With HSE, we obtain for Snᵢ migration in monoclinic zirconium dioxide (P2₁/c) (path: the lowest for long-range travel along one line, charge +4) (remark: not checked against measurements) a barrier height for migration of 2.25 eV, an activation volume for migration (positive when the barrier increases with pressure) of 5.2 Å³, a slope of migration energy vs. tensile biaxial strain in the (001) plane of -66 meV/% and a strain derivative of the migration barrier for uniaxial stress along [100] (tensile strain positive) of -62 meV/%.